formula	symmetry	method	result
La-Pd-Ga compound La$_{3}$Pd$_{3}$Ga$_{8}$	Immm	DFT (r2SCAN)	C$_{44}$ 46.1 GPa; C$_{55}$ 47.8 GPa; C$_{66}$ 62.9 GPa
Zn$_{2}$(HPO$_{3}$)$_{2}$·5H$_{2}$O	P$\bar{1}$	DFT (r2SCAN)	C$_{44}$ 14.1 GPa; C$_{55}$ 13.4 GPa; C$_{66}$ 5.6 GPa; C$_{14}$ 2.6 GPa; C$_{15}$ -1.5 GPa; C$_{16}$ 3.7 GPa
La-Ni-Ga compound LaNiGa	C2/m	DFT (r2SCAN)	C$_{46}$ 3.8 GPa
Ag2Mo2O7	P-1	DFT (r2SCAN)	C$_{24}$ -6.7 GPa; C$_{25}$ -1.8 GPa; C$_{26}$ -6.2 GPa; C$_{34}$ -7.2 GPa; C$_{35}$ -6.8 GPa; C$_{36}$ -10.1 GPa
Cs$_{4}$KLiFe$_{2}$F$_{12}$	R$\bar{3}$m	r2SCAN+U	C$_{11}$ 55.2 GPa; C$_{12}$ 23.3 GPa; C$_{13}$ 23.7 GPa; C$_{33}$ 62.6 GPa; C$_{44}$ 14.4 GPa; C$_{14}$ -1.5 GPa
Ti4Ru5Ge	P4/mmm	DFT (r2SCAN)	C$_{11}$ 444 GPa; C$_{12}$ 128 GPa; C$_{13}$ 126 GPa; C$_{33}$ 456 GPa; C$_{44}$ 87.9 GPa; C$_{66}$ 102 GPa
RuSeS	P2$_{1}$3	DFT (r2SCAN)	C$_{11}$ 376 GPa; C$_{12}$ 58.2 GPa; C$_{44}$ 93.0 GPa
Ba-Sr-Ir compound BaSr$_{3}$Ir	P2$_{1}$	r2SCAN+rVV10	C$_{46}$ 0.2 GPa
La$_{5}$P$_{4}$S	Immm	r2SCAN+rVV10	C$_{44}$ 34.6 GPa; C$_{55}$ 77.2 GPa; C$_{66}$ 35.1 GPa
(NH4)2Mn3(P2O7)2·2H2O	P21/c	r2SCAN+U+rVV10	C$_{44}$ 34.7 GPa; C$_{55}$ 26.7 GPa; C$_{66}$ 14.3 GPa; C$_{15}$ 8.6 GPa; C$_{25}$ 1.2 GPa; C$_{35}$ 4.4 GPa
niobium nickel arsenide NbNiAs$_{2}$	Pnma	DFT (r2SCAN)	C$_{11}$ 237 GPa; C$_{12}$ 123 GPa; C$_{13}$ 110 GPa; C$_{22}$ 300 GPa; C$_{23}$ 107 GPa; C$_{33}$ 226 GPa
Ba$_{2}$TeSe$_{5}$	Cm	r2SCAN+rVV10	C$_{44}$ 26.2 GPa; C$_{55}$ 25.5 GPa; C$_{66}$ 23.0 GPa; C$_{15}$ -1.7 GPa; C$_{25}$ -10.6 GPa; C$_{35}$ -3.1 GPa
cesium copper zirconium telluride Cs$_{2}$Cu$_{2}$ZrTe$_{4}$	C222	r2SCAN+rVV10	C$_{11}$ 54.4 GPa; C$_{12}$ 18.2 GPa; C$_{13}$ 13.5 GPa; C$_{22}$ 36.3 GPa; C$_{23}$ 18.2 GPa; C$_{33}$ 54.0 GPa
Ca-Pd-Au compound Ca$_{3}$Pd$_{2}$Au	Cmmm	DFT (r2SCAN)	C$_{11}$ 94.5 GPa; C$_{12}$ 40.7 GPa; C$_{13}$ 42.1 GPa; C$_{22}$ 95.7 GPa; C$_{23}$ 41.3 GPa; C$_{33}$ 97.3 GPa
barium lanthanum telluride Ba$_{5}$LaTe$_{6}$	C2/m	r2SCAN+rVV10	C$_{44}$ 31.4 GPa; C$_{55}$ 31.2 GPa; C$_{66}$ 21.8 GPa; C$_{15}$ -13.2 GPa; C$_{25}$ 13.6 GPa; C$_{35}$ 0.2 GPa
sodium manganese phosphide NaMnP	P4/nmm	DFT (r2SCAN)	C$_{11}$ 109 GPa; C$_{12}$ 6.5 GPa; C$_{13}$ 24.6 GPa; C$_{33}$ 80.1 GPa; C$_{44}$ 27.1 GPa; C$_{66}$ 36.8 GPa